First-principles data

Formula & Symmetry & System & Method & Remark & Result \\
\hline
Sn2GeSiO8 & P3m1 & - & GGA-PBEsol & - & mh* (harmonic average over directions) 2.575 m0 \\
Co1 Fe2 Pd1 & P4/mmm, no. 123 & (001) plane strained biaxially by -4.5%, remaining dimensions unchanged & EAM (force field) & without LO-TO splitting & highest phonon wavenumber at q = 0 (without LO–TO splitting) 345 1/cm \\